Within LDA, TiFe2Si [Fm-3m, cubic] is found to have a K0 of 267 GPa.
Within PET-OMat-S+D3(BJ) (machine-learned potential), C18H4Cl4N4S4 [P-1, triclinic] (remark: doubtful: it relaxed to a cell whose proportions differ from the given one's by over 8%) is found to have a formation energy from the elements of 0.01 eV per atom.